Calculated properties

Within r²SCAN, a Zn atom (bonded to 4 O; 3.93 Å from the defect) (the higher in coupling of 2 such) at an O vacancy holding one H (charge +1; as H on metal; the missing O was bonded to 1 In, 1 Ga and 2 Zn; nearest metals Zn at 1.6 Å, In at 2.2 Å, Zn at 2.6 Å, Ga at 3.1 Å and In at 3.4 Å) in amorphous InGaZnO₄ quenched at 270 K/ps (remark: such values missed their lab check; a learned potential made the glass; includes a lasting rearrangement of the glass) is found to have a C_Q(⁶⁷Zn) of 33.3 MHz and a quadrupolar asymmetry parameter η_Q of 0.54.
Within r²SCAN, a Zn atom (bonded to 5 O at 1.93 to 2.15 Å) in amorphous mixed oxide of indium, gallium and zinc in the atomic proportions 1:1:2 (sample 6, generated by quenching, no defect introduced) (remark: such values missed their lab check; a learned potential made the glass) is found to have a C_Q(⁶⁷Zn) of -10.2 MHz and a quadrupolar asymmetry parameter η_Q of 0.54.
A Zn atom (bonded to 4 O; 3.57 Å from the defect) at an O vacancy holding one H (charge +1; as H on metal; the missing O was bonded to 1 In and 3 Zn; nearest metals Zn at 1.6 Å, Zn at 2.3 Å, In at 2.3 Å, Zn at 2.9 Å and Zn at 3.6 Å) in amorphous In-Zn oxide (In:Zn = 1:2) was studied in HSE06 on r2SCAN geometries (remark: such values missed their lab check; a learned potential made the glass; includes a lasting rearrangement of the glass), where its C_Q(⁶⁷Zn) equals 24.7 MHz.
A Zn atom (neighbours O at 1.95, 1.99, 2.00, 2.07 and 2.46 Å; nearest metal Ga at 2.94 Å; 2.47 Å from the defect) at interstitial H (charge +1; as a hydroxyl; nearest metals Zn at 2.5 Å, Ga at 2.5 Å, In at 2.6 Å, In at 2.8 Å and In at 2.9 Å) in amorphous mixed oxide of indium, gallium and zinc in the atomic proportions 3:1:2 was studied in HSE06 on r2SCAN geometries (remark: such values missed their lab check; a learned potential made the glass), where its C_Q(⁶⁷Zn) equals 27.8 MHz and its quadrupolar asymmetry parameter η_Q equals 0.48.
A Zn atom (neighbours O at 1.87, 1.97, 2.07 and 2.20 Å; nearest metal Zn at 2.70 Å; 2.6 Å from the defect) at an O vacancy (charge +2; the missing O was bonded to 1 In and 3 Zn; nearest metals Zn at 1.7 Å, In at 2.0 Å, Zn at 2.6 Å, Zn at 3.1 Å and Zn at 3.2 Å) in a-InZnO (In:Zn = 1:3) was studied in r²SCAN (remark: such values missed their lab check; a learned potential made the glass), where its C_Q(⁶⁷Zn) equals 35.1 MHz and its quadrupolar asymmetry parameter η_Q equals 0.66.
Within r²SCAN, a Zn atom (bonded to 5 O at 2.02 to 2.20 Å) in amorphous mixed oxide of indium, gallium and zinc in the atomic proportions 4:2:3 (sample 1, generated by quenching, no defect introduced) (remark: such values missed their lab check; a learned potential made the glass) is found to have a C_Q(⁶⁷Zn) of 14.6 MHz and a quadrupolar asymmetry parameter η_Q of 0.52.
Within r2SCAN with semicore states, a Zn atom (bonded to 4 O at 1.90 to 2.02 Å) in a-GaZnO (Ga:Zn = 1:5) (sample 2, generated by quenching, no defect introduced) (remark: such values missed their lab check; a learned potential made the glass) is found to have a C_Q(⁶⁷Zn) of -13.9 MHz.
A Zn atom (bonded to 4 O at 1.90 to 2.14 Å) in a-InZnO (In:Zn = 2:1) (sample 1, generated by quenching, no defect introduced) was studied in LAK on r2SCAN geometries (remark: such values missed their lab check; a learned potential made the glass), where its C_Q(⁶⁷Zn) equals -25.2 MHz.
Within r²SCAN, a Zn atom (bonded to 3 O and 1 H; to 4 O without the defect; 1.73 Å from the defect) at an O vacancy holding two H (charge 0; as two H on metals; the missing O was bonded to 1 Ga and 2 Zn; nearest metals Zn at 1.8 Å, Zn at 1.9 Å, Ga at 2.4 Å, Zn at 3.3 Å and Ga at 3.3 Å) in amorphous In-Ga-Zn oxide (In:Ga:Zn = 1:1:4) (remark: such values missed their lab check; a learned potential made the glass) is found to have a C_Q(⁶⁷Zn) of -15.7 MHz and a quadrupolar asymmetry parameter η_Q of 0.72.
A Zn atom (bonded to 4 O; 2.49 Å from the defect) at interstitial H (charge +1; as a hydroxyl; nearest metals Zn at 2.3 Å, Zn at 2.4 Å, Zn at 2.5 Å, Zn at 2.8 Å and Zn at 3.2 Å) in a-GaZnO (Ga:Zn = 1:1) was studied in r²SCAN (remark: such values missed their lab check; a learned potential made the glass), where its C_Q(⁶⁷Zn) equals -7.8 MHz and its quadrupolar asymmetry parameter η_Q equals 0.43.
A Zn atom (bonded to 4 O; 3.95 Å from the defect) at interstitial H (charge -1; as H on metal; nearest metals In at 1.9 Å, In at 2.0 Å, Zn at 3.1 Å, Zn at 3.3 Å and Zn at 3.5 Å) in amorphous In-Ga-Zn oxide (In:Ga:Zn = 2:1:2) was studied in r²SCAN (remark: such values missed their lab check; a learned potential made the glass; usually not the lowest form at this charge; includes a lasting rearrangement of the glass; the sign means little, as η is near 1), where its C_Q(⁶⁷Zn) equals 16.9 MHz and its quadrupolar asymmetry parameter η_Q equals 0.96.
A Zn atom (bonded to 4 O; 3.48 Å from the defect) at an O vacancy (charge 0; the missing O was bonded to 1 In, 1 Ga and 1 Zn; nearest metals Ga at 1.5 Å, In at 1.7 Å, Zn at 2.0 Å, Ga at 3.1 Å and Zn at 3.5 Å) in amorphous mixed oxide of indium, gallium and zinc in the atomic proportions 2:1:1 was studied in HSE06 on r2SCAN geometries (remark: such values missed their lab check; a learned potential made the glass), where its C_Q(⁶⁷Zn) equals 12.5 MHz.